an interstitially incorporated O₂ molecule in underdense amorphous InGaZnO₄ (density 5.53 g cm⁻³) was studied in HISS (remark: a learned potential made the glass; not checked against measurements, and a related check on crystals missed), where its standard deviation of the (0/-2) charge transition level across sites adjacent to voids equals 0.27 eV, its standard deviation of the (0/-1) charge transition level across sites adjacent to voids equals 0.46 eV and its standard deviation of the (-1/-2) charge transition level across sites adjacent to voids equals 0.26 eV.